Computed values

According to DD-PBE0 on HSE06 geometries, B_Al-Si_Al in wurtzite aluminium nitride [P63mc] (charge 0, spin 1/2, about C1 symmetry, nucleus: Al with 4 N at 1.89 to 1.92 Å, 3.11 Å from the atom with the most spin) (remark: the isotropic part lacks core polarization) has an isotropic ²⁷Al hyperfine coupling a of 22.8 MHz and an axial ²⁷Al hyperfine coupling b (A∥ = a + 2b) of 1.53 MHz.